Simulation summary

We ran LDA on Re3VZr2 [No. 166] and found that its calculated band gap is 0.00 eV.